Calculated properties

Sc4PAs3 [Cmmm], +3% uniaxial strain along [010], other dimensions held by r²SCAN → density of states within about 0.2 eV of the Fermi level 0.103 states/eV per atom, energy relative to the unstrained cell 10.40 meV/atom, uniaxial stress, positive in tension 5.235 GPa